Calculations on Ag6TaNbTe8 (P-4m2) with r2SCAN+rVV10 yield an ab-plane effective electron mass of 1.2 m0 and an electron effective mass along c of 1.2 m0.